DFT results

Y3Pt2AuZn3, (10-10) film, about 13 Å thick / HSE / work function: 3.35 eV